Q: What does a learned potential, in random cells that it relaxed and DFT didn't give for rhombohedral Hf4CN3 (R-3m, #166) (pair: C N)?
A: The ordering energy ΔE_ord from a machine-learned interatomic potential, in cells optimised with that potential and not with DFT is -10 meV/atom.

Task: estimate the a learned potential, in random cells that it relaxed and DFT didn't result for monoclinic lutetium tantalum rhenium nitride Lu2TaReN6 (Pc, #7) (pair: Re Ta).
Answer: ordering energy ΔE_ord from a machine-learned interatomic potential, in cells optimised with that potential and not with DFT -10 meV/atom